## 4H-SiC, Mg_Si defect, 4H polytype, charge -1, nearly C3v symmetry, atom: the defect's Mg, with 4 C as neighbours
DFT-r2SCAN results
Einstein frequency along the stiffest axis (all other atoms fixed): 395 cm⁻¹
middle principal Einstein frequency of the atom with the rest of the lattice held fixed: 380 cm⁻¹
Einstein wavenumber along the softest principal axis (all other atoms fixed): 330 cm⁻¹